| Crystal | System | Theory | Remark | Thermodynamic threshold energy at 0 K [eV] |
|---|---|---|---|---|
| dissociative electron ionisation of an isolated InCl₂(NH₂) molecule giving neutral InCl(NH₂), Cl⁺ and 2 outgoing electrons | - | ωB97M-V//ωB97X-D3(BJ) | not checked against measurements | 16.87 |
| the gas-phase dissociative ionization e⁻ + Me-amd → CH3NCNCH3⁺ + CH3 + 2 e⁻ | parent molecule: the neutral radical of the N,N'-dimethylacetamidinato ligand | ωB97M-V//ωB97X-D3(BJ) | not checked against measurements | 9.81 |
| dissociative electron ionisation of an isolated SeF₅ molecule giving neutral SeF₄, F⁺ and 2 outgoing electrons | - | r²SCAN-D4//ωB97X-D3(BJ) | not checked against measurements | 19.06 |
| electron-induced heterolytic cleavage SiBr₃I → SiBr₂I⁺ + Br⁻ in the gas phase | - | ωB97M-V//ωB97X-D3(BJ) | not checked against measurements | 7.87 |